tetragonal (P42/nmc) Hf0.25Zr0.75O2 with Ce on 3.12% of the cation sites, stress-free, one quasi-random Zr24Hf7CeO64 cell by GGA-PBEsol => shortest edge of the pseudocubic cell 5.074 Å, middle edge of the pseudocubic cell 5.075 Å, longest edge of the pseudocubic cell 5.183 Å
P21/c-HfO2, clamped to the polar phase's (101) plane at -1% biaxial strain, in its own lowest orientation by r2SCAN+rVV10 (remark: not checked against measurements; the monoclinic phase is strongly distorted) => shortest edge of the pseudocubic cell 4.968 Å, middle edge of the pseudocubic cell 5.158 Å, longest edge of the pseudocubic cell 5.483 Å
V/N co-doped Hf0.5Zr0.5O2 (antipolar o-phase, Pbca, 12.5% V on cation sites, 6.25% N on anion sites), stress-free, one quasi-random Hf14Zr14V4O60N4 cell by r²SCAN (remark: not checked against measurements) => shortest edge of the pseudocubic cell 4.985 Å, middle edge of the pseudocubic cell 5.060 Å, longest edge of the pseudocubic cell 5.210 Å
P21/c monoclinic phase of Hf0.5Zr0.5O2 with Gd dopants at 6.25% of cation sites and charge-neutralizing O vacancies at 1.56% of sites, stress-free, one quasi-random Hf15Zr15Gd2O63 cell by r2SCAN+rVV10 (remark: not checked against measurements) => shortest edge of the pseudocubic cell 5.154 Å, middle edge of the pseudocubic cell 5.212 Å, longest edge of the pseudocubic cell 5.316 Å
Y-doped, O-deficient tetragonal Hf0.5Zr0.5O2 (P42/nmc) with Y on 6.25% of cation sites and compensating vacancies on 1.56% of O sites, stress-free, one quasi-random Hf15Zr15Y2O63 cell by GGA-PBEsol => shortest edge of the pseudocubic cell 5.072 Å, middle edge of the pseudocubic cell 5.081 Å, longest edge of the pseudocubic cell 5.152 Å
monoclinic (P21/c) Hf0.5Zr0.5O2 with Gd on 12.5% of the cation sites and Ta on 12.5% of the cation sites, stress-free, one quasi-random Hf12Zr12Gd4Ta4O64 cell by r2SCAN+rVV10 (remark: not checked against measurements) => shortest edge of the pseudocubic cell 5.125 Å, middle edge of the pseudocubic cell 5.246 Å, longest edge of the pseudocubic cell 5.274 Å
tetragonal (P42/nmc) HfO2 with Er on 18.8% of the cation sites and compensating vacancies on 4.69% of the O sites, stress-free, one quasi-random Hf26Er6O61 cell by HSE (remark: not checked against measurements; the tetragonal cell is distorted, and is tetragonal only on average; nearer to cubic than to tetragonal) => shortest edge of the pseudocubic cell 5.117 Å, middle edge of the pseudocubic cell 5.125 Å, longest edge of the pseudocubic cell 5.149 Å
Ga/V co-doped tetragonal ZrO2 (P42/nmc) with 6.25% Ga and 6.25% V on the cation sites, stress-free, one quasi-random Zr28Ga2V2O64 cell by HSE (remark: not checked against measurements; the tetragonal cell is distorted, and is tetragonal only on average) => shortest edge of the pseudocubic cell 5.067 Å, middle edge of the pseudocubic cell 5.084 Å, longest edge of the pseudocubic cell 5.224 Å
tetragonal (P42/nmc) Hf0.5Zr0.5O2 with Ti on 6.25% of the cation sites, clamped to the polar phase's (111) plane at +3% biaxial strain, in its own lowest orientation, one quasi-random Hf15Zr15Ti2O64 cell by r²SCAN (remark: not checked against measurements; the tetragonal cell is distorted, and is tetragonal only on average) => shortest edge of the pseudocubic cell 5.095 Å, middle edge of the pseudocubic cell 5.119 Å, longest edge of the pseudocubic cell 5.288 Å
tetragonal (P42/nmc) HfO2 with Ca on 3.12% of the cation sites and compensating vacancies on 1.56% of the O sites, clamped to the polar phase's (001) plane at -1% biaxial strain, in its own lowest orientation, one quasi-random Hf31CaO63 cell by LDA (remark: not checked against measurements) => shortest edge of the pseudocubic cell 4.931 Å, middle edge of the pseudocubic cell 5.030 Å, longest edge of the pseudocubic cell 5.133 Å
tetragonal (P42/nmc) Hf0.5Zr0.5O2 with Gd on 6.25% of the cation sites, Ga on 6.25% of the cation sites and compensating vacancies on 3.12% of the O sites, stress-free, one quasi-random Hf14Zr14Gd2Ga2O62 cell by GGA-PBEsol (remark: not checked against measurements) => shortest edge of the pseudocubic cell 5.071 Å, middle edge of the pseudocubic cell 5.109 Å, longest edge of the pseudocubic cell 5.112 Å
tetragonal (P42/nmc) ZrO2 with Y on 6.25% of the cation sites and Nb on 6.25% of the cation sites, stress-free, one quasi-random Zr28Y2Nb2O64 cell by r²SCAN (remark: not checked against measurements) => shortest edge of the pseudocubic cell 5.100 Å, middle edge of the pseudocubic cell 5.112 Å, longest edge of the pseudocubic cell 5.231 Å
Eu-doped, O-deficient tetragonal HfO2 (P42/nmc) with Eu on 6.25% of cation sites and compensating vacancies on 1.56% of O sites, stress-free, one quasi-random Hf30Eu2O63 cell by r2SCAN+rVV10 (remark: not checked against measurements; the tetragonal cell is distorted, and is tetragonal only on average) => shortest edge of the pseudocubic cell 5.089 Å, middle edge of the pseudocubic cell 5.095 Å, longest edge of the pseudocubic cell 5.153 Å
antipolar o-Hf0.5Zr0.5O2 (Pbca) with 6.25% Sc cation substitution compensated by 1.56% vacancies on the O sublattice, clamped to the polar phase's (001) plane at +1% biaxial strain, in its own lowest orientation, one quasi-random Hf15Zr15Sc2O63 cell by r2SCAN+rVV10 (remark: not checked against measurements) => shortest edge of the pseudocubic cell 4.981 Å, middle edge of the pseudocubic cell 5.090 Å, longest edge of the pseudocubic cell 5.293 Å
tetragonal (P42/nmc) Hf0.5Zr0.5O2 with Ce on 6.25% of the cation sites, clamped to the polar phase's (111) plane at 0% biaxial strain, in its own lowest orientation, one quasi-random Hf15Zr15Ce2O64 cell by LDA (remark: not checked against measurements) => shortest edge of the pseudocubic cell 5.038 Å, middle edge of the pseudocubic cell 5.046 Å, longest edge of the pseudocubic cell 5.138 Å
non-polar orthorhombic (Pbcn) HfO2 with Sc on 3.12% of the cation sites and Ta on 3.12% of the cation sites, stress-free, one quasi-random Hf30ScTaO64 cell by r2SCAN+rVV10 (remark: not checked against measurements) => shortest edge of the pseudocubic cell 4.893 Å, middle edge of the pseudocubic cell 5.200 Å, longest edge of the pseudocubic cell 5.712 Å
antipolar orthorhombic (Pbca) Hf0.5Zr0.5O2 with Ca on 3.12% of the cation sites and compensating vacancies on 1.56% of the O sites, clamped to the polar phase's (001) plane at +2% biaxial strain, in its own lowest orientation, one quasi-random Zr16Hf15CaO63 cell by r²SCAN (remark: not checked against measurements) => shortest edge of the pseudocubic cell 4.963 Å, middle edge of the pseudocubic cell 5.157 Å, longest edge of the pseudocubic cell 5.374 Å
monoclinic (P21/c) Hf0.5Zr0.5O2 with Ge on 3.12% of the cation sites and uncompensated vacancies on 3.12% of the O sites, stress-free, one quasi-random Zr16Hf15GeO62 cell by r²SCAN (remark: not checked against measurements) => shortest edge of the pseudocubic cell 5.136 Å, middle edge of the pseudocubic cell 5.190 Å, longest edge of the pseudocubic cell 5.329 Å
In/Ta co-doped tetragonal Hf0.5Zr0.5O2 (P42/nmc) with 6.25% In and 6.25% Ta on the cation sites, stress-free, one quasi-random Hf14Zr14In2Ta2O64 cell by LDA (remark: not checked against measurements) => shortest edge of the pseudocubic cell 5.020 Å, middle edge of the pseudocubic cell 5.024 Å, longest edge of the pseudocubic cell 5.132 Å
ZrO2:Gd,Ta (3.12 and 3.12 cat%, respectively) in the monoclinic P21/c phase, stress-free, one quasi-random Zr30GdTaO64 cell by r²SCAN (remark: not checked against measurements) => shortest edge of the pseudocubic cell 5.159 Å, middle edge of the pseudocubic cell 5.231 Å, longest edge of the pseudocubic cell 5.333 Å
antipolar Pbca-HfO2 with 6.25% of the host cations replaced by titanium, clamped to the polar phase's (001) plane at -3% biaxial strain, in its own lowest orientation, one quasi-random Hf30Ti2O64 cell by r2SCAN+rVV10 (remark: not checked against measurements) => shortest edge of the pseudocubic cell 4.849 Å, middle edge of the pseudocubic cell 5.065 Å, longest edge of the pseudocubic cell 5.243 Å
P21/c monoclinic phase of Hf0.5Zr0.5O2 with Y dopants at 12.5% of cation sites and charge-neutralizing O vacancies at 3.12% of sites, stress-free, one quasi-random Hf14Zr14Y4O62 cell by GGA-PBEsol => shortest edge of the pseudocubic cell 5.160 Å, middle edge of the pseudocubic cell 5.209 Å, longest edge of the pseudocubic cell 5.311 Å
tetragonal polymorph of HfO2 (P42/nmc) with cerium replacing 6.25% of the host cations, clamped to the polar phase's (111) plane at -1% biaxial strain, in its own lowest orientation, one quasi-random Hf30Ce2O64 cell by r2SCAN+rVV10 (remark: not checked against measurements; the tetragonal cell is distorted, and is tetragonal only on average) => shortest edge of the pseudocubic cell 5.148 Å, middle edge of the pseudocubic cell 5.154 Å, longest edge of the pseudocubic cell 5.253 Å
Gd-doped, O-deficient tetragonal HfO2 (P42/nmc) with Gd on 12.5% of cation sites and compensating vacancies on 3.12% of O sites, clamped to the polar phase's (111) plane at +2% biaxial strain, in its own lowest orientation, one quasi-random Hf28Gd4O62 cell by GGA-PBEsol (remark: not checked against measurements; the tetragonal cell is distorted, and is tetragonal only on average) => shortest edge of the pseudocubic cell 5.153 Å, middle edge of the pseudocubic cell 5.156 Å, longest edge of the pseudocubic cell 5.161 Å
ZrO2:Al,Ta (6.25 and 6.25 cat%, respectively) in the monoclinic P21/c phase, clamped to the polar phase's (001) plane at 0% biaxial strain, in its own lowest orientation, one quasi-random Zr28Al2Ta2O64 cell by r²SCAN (remark: not checked against measurements) => shortest edge of the pseudocubic cell 5.030 Å, middle edge of the pseudocubic cell 5.281 Å, longest edge of the pseudocubic cell 5.295 Å
antipolar orthorhombic (Pbca) Hf0.5Zr0.5O2 with Fe on 6.25% of the cation sites and compensating vacancies on 1.56% of the O sites, stress-free, one quasi-random Hf15Zr15Fe2O63 cell by r2SCAN+rVV10 (remark: not checked against measurements) => shortest edge of the pseudocubic cell 5.006 Å, middle edge of the pseudocubic cell 5.068 Å, longest edge of the pseudocubic cell 5.221 Å
Sc-doped, O-deficient tetragonal HfO2 (P42/nmc) with Sc on 18.8% of cation sites and compensating vacancies on 4.69% of O sites, stress-free, one quasi-random Hf26Sc6O61 cell by GGA-PBEsol (remark: not checked against measurements; the tetragonal cell is distorted, and is tetragonal only on average; nearer to cubic than to tetragonal) => shortest edge of the pseudocubic cell 5.058 Å, middle edge of the pseudocubic cell 5.062 Å, longest edge of the pseudocubic cell 5.078 Å
antipolar orthorhombic ZrO2 (Pbca) with 6.25 cat.% Al, 3.12 cat.% Ce and charge-compensating oxygen vacancies (1.56% of O sites), stress-free, one quasi-random Zr29Al2CeO63 cell by LDA (remark: not checked against measurements) => shortest edge of the pseudocubic cell 4.991 Å, middle edge of the pseudocubic cell 5.033 Å, longest edge of the pseudocubic cell 5.183 Å
tetragonal (P42/nmc) ZrO2 with Mg on 6.25% of the cation sites and compensating vacancies on 3.12% of the O sites, stress-free, one quasi-random Zr30Mg2O62 cell by r²SCAN (remark: not checked against measurements) => shortest edge of the pseudocubic cell 5.091 Å, middle edge of the pseudocubic cell 5.095 Å, longest edge of the pseudocubic cell 5.185 Å
ZrO2:Sr,Mo (6.25 and 6.25 cat%, respectively) in the monoclinic P21/c phase, stress-free, one quasi-random Zr28Sr2Mo2O64 cell by HSE (remark: not checked against measurements) => shortest edge of the pseudocubic cell 5.178 Å, middle edge of the pseudocubic cell 5.180 Å, longest edge of the pseudocubic cell 5.415 Å
tetragonal (P42/nmc) HfO2 with Al on 12.5% of the cation sites and compensating vacancies on 3.12% of the O sites, clamped to the polar phase's (001) plane at 0% biaxial strain, in its own lowest orientation, one quasi-random Hf28Al4O62 cell by r²SCAN (remark: not checked against measurements; the tetragonal cell is distorted, and is tetragonal only on average) => shortest edge of the pseudocubic cell 4.982 Å, middle edge of the pseudocubic cell 5.032 Å, longest edge of the pseudocubic cell 5.278 Å
o-HfO2 (Pca2₁, polar) with 1.56% of O sites vacant and uncompensated, clamped to the polar phase's (001) plane at -2% biaxial strain, in its own lowest orientation, Hf32O63 cell by LDA (remark: not checked against measurements) => shortest edge of the pseudocubic cell 4.877 Å, middle edge of the pseudocubic cell 5.078 Å, longest edge of the pseudocubic cell 5.195 Å